Q: What does ωB97X-D3(BJ) give for the reactant complex of the gas-phase protolysis Ti(CH3CH(CH3)O)4 + HI → Ti(CH3CH(CH3)O)3I + CH3CH(CH3)OH (singlet)?
A: The Ti–O separation for the bond that undergoes scission in the reaction is 1.95 Å, the Mayer bond order (MBO) of the Ti–O bond cleaved during the reaction is 0.51, the H–I separation for the bond that undergoes scission in the reaction is 2.06 Å, the Mayer bond order (MBO) of the H–I bond cleaved during the reaction is 0.50, the separation of the titanium and iodine atoms between which the reaction forms a bond is 4.38 Å and the Ti-I MBO (bond formed on reaction) is 0.04.